An interstitial iridium atom (Irᵢ) in 4H-SiC (4H polytype, charge 0, spin 1/2, about C1 symmetry, nucleus: C with 3 Si at 1.77 to 2.08 Å and 1 Ir at 1.93 Å, with the most spin) was studied in PBEsol on HSE06 geometries, where its isotropic HFCC for ¹³C equals 37.0 MHz, its axial component b of the carbon-13 hyperfine tensor (A∥ = a + 2b) equals 27.3 MHz and its net unpaired spin inside the atomic Voronoi polyhedron equals 0.301 electrons.